Simulation summary

As measured, Na4BeAlSi4O12Cl (I-4) has a bulk modulus of 62 GPa (tugtupite). r2SCAN predicts that Na4BeAlSi4O12Cl (I-4) has a bulk modulus of 62 GPa.
r2SCAN+rVV10 predicts that Sr6IrBi2 (P-62m) has a bulk modulus of 33 GPa.
r2SCAN predicts that TiNi8 (I4/mmm) has a bulk modulus of 214 GPa.
r2SCAN+rVV10 predicts that La3NTeSe (P21/m) has a bulk modulus of 48 GPa.
r2SCAN predicts that Ba2InGa4Al3 (P-4m2) has a bulk modulus of 53 GPa.
r2SCAN gives BaAgZn2 (R-3m) a bulk modulus of 43 GPa.
r2SCAN gives NaSmS2 (R-3m) a bulk modulus of 47 GPa.
r2SCAN+rVV10 gives Ba3Cu4Sb4 (C2/m) a bulk modulus of 55 GPa.